| compound | symmetry | theory | remark | result |
|---|---|---|---|---|
| Ti4NbPd3 | P4/mmm | r²SCAN | - | volume dependence of the magnetic moment, ∂ln m/∂ln V 5.15; bulk modulus −V(∂P/∂V) 149 GPa |
| potassium calcium manganese chloride (KCaMnCl5) | No. 15 | r2SCAN+U+rVV10 shifted to the HSE06 gap | - | refractive index in the long-wavelength limit 1.63; ε_∞ 2.66; refractive index at 589 nm 1.65; optical birefringence (λ → ∞) 0.018; birefringence (λ = 589 nm) 0.020; ν_d 44 |
| MgWPd6 | P4/mmm | r²SCAN | metallic, and in good metals electrons carry most of the heat | carrier thermal conductivity at 300 K according to the Wiedemann–Franz law 19 W/mK; B/G 2.07; P-wave velocity V_P 5.15 km s⁻¹; transverse sound velocity 2.79 km s⁻¹; average sound speed v_avg 3.12 km s⁻¹; Debye temperature 377 K; κ_L,min 0.99 W/mK |
| barium manganese chloride (BaMnCl6) | No. 15 | r2SCAN+U+rVV10 | - | m_e* (DOS) 1.1 m₀; 300 K effective density of conduction-band states N_C 2.8e+19 per cm³; spacing of the two lowest conduction bands in the spin channel of the CBM 0.15 eV; spin splitting between the conduction band edges 1.93 eV; effective mass of holes 6.3 m₀; m*_DOS,h 9.6 m₀ |
| cesium potassium hydride (CsK3H4) | No. 139 | r2SCAN+rVV10 | - | minimum K–H interatomic distance 2.70 angstrom; minimum Cs–H interatomic distance 2.93 angstrom |
| lead indium vanadium chloride (PbInVCl6) | No. 149 | r2SCAN+U+rVV10 | - | volume 29.6 Å³/atom |
| intermetallic CaNi4Zn | No. 187 | r2SCAN+SOC | - | magnetocrystalline anisotropy constant -0.18 MJ/m³; magneto-crystalline anisotropy energy E_MCA -0.024 meV per magnetic atom; magnetic polarization J (spin only) 0.16 T |
| wollastonite-1A (CaSiO3) | - | r2SCAN+SOC | - | r2SCAN-calculated gap including spin-orbit effects 5.57 eV |